With GGA-PBEsol, we obtain for the (100) surface of InScO3 (C2/m) (23.0 Å film) a mean nearest-neighbor separation of 2.049 Å, a slab thickness between the outermost nuclei of 21.50 Å and a shortest interatomic contact of 1.980 Å.

Calculations on La$_2$YAl$_3$O$_9$ (P$\bar{3}$m1, No. 164) with SevenNet-0 (machine-learned potential) yield a cell volume per atom of 11 Å^3/atom.

With GGA-PBEsol, we obtain for the (010) surface of VTiO4 (Cmmm) (13.0 Å film) a surface energy σ of 0.4 J m-2.

Calculations on Ni$_2$CuIn$_3$ (Cmmm, No. 65) with revPBE (remark: doubtful: the average over energy may be far from the value at the Fermi level itself, and can even change the other way) yield a DOS within ~0.4 eV of E$_F$ of 0.469 states/eV per atom.

With PET-OMat-S+D3(BJ) (machine-learned potential), we obtain for BiSbSTe2 (R3m) a lowest Γ-point phonon frequency excluding acoustic modes (imaginary reported as negative) of 49.13 cm^-1.

Calculations on the (010) surface plane of ordered AlP$_{0.25}$As$_{0.5}$Sb$_{0.25}$ (Cm, No. 8) (6.1 Å film) with GGA-PBEsol yield an EA of 5.2 eV.

With SevenNet-l3i5 (machine-learned potential), we obtain for TiTaGe$_2$Si$_2$ (F222, No. 22) a K$_0$ of 153 GPa.

Calculations on TiGe$_2$O$_6$ (C2, No. 5) with GGA-PBEsol (remark: doubtful) yield a calculated bandgap energy of 4.0 eV.